B2C4Ni3Tm2 (No. 65) / DFT (PBE) / volume: 10 Å³ per atom
Al3GaSb4 (P-43m), -1% biaxial strain in the (001) plane / PET-OMAD-S (machine-learned potential) / volume: 29 Å³ per atom